First-principles data

Q: What does rev-vdW-DF2 give for the reaction CF3C(O)O* → CF2C(O)O* + F* on Rh(211)?
A: The carbon-fluorine distance in the activated complex (bond being broken) is 2.72 angstrom, the magnitude of the imaginary vibrational wavenumber at the saddle point, slab kept rigid is 89 cm^-1, the net QTAIM charge on the adsorbate in the transition state is -1.13 e and the ΔZPE‡ (forward) is -0.09 eV.